Within PBE, a neutral V_Zn center (site 3 of 6) in Zn6S4SeTe (No. 156) (36-atom cell, from the pure elements) (remark: doubtful: it includes the strain energy of another functional's geometry) is found to have an E_form of 2.39 eV.
Within PBE, the (11-20) surface of PdTeSe (P3m1) (3.9 Å film) is found to have a valence band maximum below the vacuum level of 4.26 eV.
Within PBE, the (001) face of KMnS2 (potassium manganese sulfide) (No. 15) (12.2 Å film) is found to have a largest local spin magnetic moment μ_spin of 2.903 μB.
Within PBE, Fe substituting for Al (site 3 of 3) in InAlPSb (P1) (1 in 6) (remark: doubtful: the moment doesn't fit the electron count, so bands are partly filled on this k-mesh) is found to have a total magnetic moment per cell of 3.869 μB and a largest local spin magnetic moment μ_spin of 3.016 μB.
Within PBE, MgCd3Zn4Se8 (P3m1) is found to have a mean atomic volume of 26.3 Å^3/atom.
Within RPBE, the (110) face of galena (lead monosulfide) (16.7 Å film) is found to have a computed smallest direct gap of 0.904 eV. Measurements on bulk PbS (rocksalt, Fm-3m) find a smallest direct gap of 0.41 eV (300 K, direct).
Within SevenNet-l3i5 (machine-learned potential), Al6AsP5 (P31m) is found to have a bulk modulus B of 83 GPa.
The (100) surface of LaCu2Sn2 (P4/nmm) (6.8 Å film) was studied in r2SCAN (remark: doubtful: it includes the strain energy of another functional's geometry), where its specific surface energy equals 1.06 J m-2.
A neutral Al_i center in ordered In0.5Al1.5O3 (No. 148) (30-atom cell, from the pure elements) was studied in PET-OMat-S (machine-learned potential), where its E_form equals 2.47 eV.
Within LDA, BaCaZr2O6 (barium calcium zirconium oxide) (No. 121) is found to have a harmonic average of the effective mass of holes over crystal directions of 1.224 mₑ.
The (001) face of FeTi2S4 (iron titanium sulfide) (No. 12) (15.0 Å film) was studied in PBEsol (remark: doubtful), where its density of states within about 0.2 eV of the Fermi energy equals 0.472 states/eV per atom.
Within PBEsol, the (11-20) face of HfWN2 (hafnium tungsten nitride) (No. 187) (4.4 Å film) is found to have a density of states within about 0.2 eV of the Fermi energy of 0.756 states/eV per atom.
BiSbS2I2 (No. 31) was studied in SevenNet-0 (machine-learned potential) (remark: doubtful: it includes the strain energy of another functional's geometry), where its heat of formation equals -0.42 eV/atom.
Within PBE, a Zn_Fe center in FeCoSi4 (iron cobalt silicide) (No. 166) (1 in 4) is found to have a density of states within about 0.4 eV of the Fermi energy of 0.439 states/eV per atom.
Within HSE06+D3(BJ)-ATM, the (110) surface of chalcopyrite NaPN2 (I-42d) (7.0 Å film) is found to have a valence band maximum below the vacuum level of 6.08 eV.
intermetallic W2CuAl5 (No. 123) was studied in PBE, where its density of states within about 0.4 eV of the Fermi energy equals 0.153 states/eV per atom.
Within PBE, In4Al3GaO12 (indium aluminum gallium oxide) (No. 146) is found to have a bulk modulus B of 166 GPa.
Within PET-OMAD-S (machine-learned potential), In4Ga4SbAs3Bi4 (No. 160) is found to have a heat of formation of -0.03 eV/atom.
ordered PbS0.5Se0.5 (No. 12) was studied in PET-OMAD-S (machine-learned potential), where its heat of formation equals -0.54 eV/atom.
The (110) surface of MnRh (Pm-3m) (12.7 Å film) was studied in PBE, where its E_vac − E_F equals 4.45 eV.
The (010) face of In2GaAlP4 (indium gallium aluminum phosphide) (No. 8) (10.0 Å film) was studied in PET-MAD-S 1.6 (machine-learned potential), where its specific surface energy equals 0.80 J m-2.
The (110) face of NbAs (niobium monoarsenide) (No. 109) (8.5 Å film) was studied in optB88-vdW (remark: doubtful: it includes the strain energy of another functional's geometry), where its specific surface energy equals 1.92 J m-2.
Within PW91, Ga2Al2P3N (I-42m) is found to have a harmonic average of the effective mass of holes over crystal directions of 0.554 mₑ.
Within PBE, the (010) face of intermetallic NbW2 (No. 69) (11.4 Å film) is found to have a density of states within about 0.2 eV of the Fermi energy of 0.711 states/eV per atom.